With rev-vdW-DF2, we obtain for Cr1 Si1 Te3 in #148 a volume per atom of 27.3 Å3/atom. Calculations on Co1 Fe1 (0 1 0) in #11 (6.0 Å thick film) with GGA-PBE yield an E_surf of 2.32 J/m2.